Calculated properties

PdIn [Pm-3m] by DFT (r2SCAN) => lattice constant a 3.267 Å, density 10.54 g/cm³, average distance from each atom to its closest neighbor 2.829 Å; vs expt.: a = 3.249 Å (B2)
4H-Ag [P63/mmc] by GFN1-xTB (tight binding) => lowest zone-center optical phonon frequency (negative if imaginary) 46.17 1/cm
Y2ScInN4 [P4mm, #99], +1% biaxial strain in the (001) plane by DFT (PBEsol) => computed E_g 0.4 eV
CaNi3ZnAl [P2/m, #10], -0.5% uniaxial strain along [100] by DFT (r2SCAN) => lowest zone-center optical phonon frequency (negative if imaginary) 123.9 1/cm
Zr2N2Te [P63/mmc], +2% biaxial strain in the (0001) plane, other dimensions held by DFT (LDA) => density of electronic states g(E) within roughly 0.2 eV on either side of the Fermi level 0.121 states/eV per atom
WNi3Pt [Cm] by SCAN (remark: doubtful: it includes the strain energy of another functional's geometry) => mixing energy relative to WNi4 and WPt4 in the I4/m structure -70.05 meV atom⁻¹
Li2MgCdAs2 [P-4m2, #115] by DD-RSH-CAM => computed E_g 1.7 eV
Mg3Zn3HfO8 [C2/m, #12] by DD-RSH-CAM => computed min. direct gap 5.551 eV
Mg3MoAs4 [Pmn21] by HISS+SOC => lowest zone-center optical phonon frequency (negative if imaginary) 41.13 1/cm
germania (GeO2) [C2/m, #12] by r²SCAN+D3(BJ) (remark: doubtful: it includes the strain energy of another functional's geometry) => E_f -1.8 eV/atom; vs expt.: GeO2 (phase not stated): formation enthalpy = -580 kJ/mol, or -2 eV/atom (298 K)
full-Heusler MnCo2Sb by DFT (r2SCAN) => lowest zone-center optical phonon frequency (negative if imaginary) 198.1 1/cm
SrO3 [Aea2, #41] by DFT (r2SCAN) => electron effective mass m* 1.26 mₑ
Hf4Nb4ZnIn [Cmmm, #65] by HSE12+SOC => volume per atom 20 Å3/atom
methane (CH4) [C2/c, #15], at 2 GPa by r²SCAN+D3(BJ) (remark: without LO-TO splitting) => maximum zone-center phonon frequency (no LO-TO splitting) 3194 1/cm
SrCO3 [R3m], +1% uniaxial strain along [1-100] by DFT (PBEsol) => computed min. direct gap 4.621 eV
SnZn3Se2STe [Cm, #8] by DFT (PBEsol) => bulk modulus B 47 GPa
thionyl fluoride (SOF2) [Pca21, #29] by r²SCAN+D3(BJ) => density 2.166 g/cm³, average distance from each atom to its closest neighbor 1.516 Å, length of lattice vector b 7.355 Å, unit-cell parameter c 6.495 Å, ⟨d_NN⟩ (S site, 3-fold coordination) 1.544 Å
Sr2P [I41/amd, #141] by hybrid DFT (HSE06) => density of electronic states g(E) within roughly 0.2 eV on either side of the Fermi level 0.635 states/eV per atom
NiZnAl4 [I41/amd, #141] by r²SCAN+rVV10 => E_f -0.3 eV/atom
BaAl2H2 [P-3m1, #164] by DFT (PBEsol) => density of electronic states g(E) within roughly 0.2 eV on either side of the Fermi level 0.064 states/eV per atom, shear modulus (VRH average) 38.54 GPa, VRH-averaged elastic modulus E 89.01 GPa, C11 120.3 GPa, C12 24.40 GPa, C13 22.25 GPa
lithiowodginite (LiTa3O8) by hybrid DFT (HSE06) => computed E_g 5.0 eV
WNbS3Te [P3m1, #156] by r²SCAN+D3(BJ) => volume per atom 20 Å3/atom
Cs3KI4 [Cmmm, #65] by r²SCAN+D4 => volume per atom 55 Å3/atom
Fe7Pt [Im-3m, #229] by SevenNet-0 (machine-learned potential) => lowest zone-center optical phonon frequency (negative if imaginary) -67.74 1/cm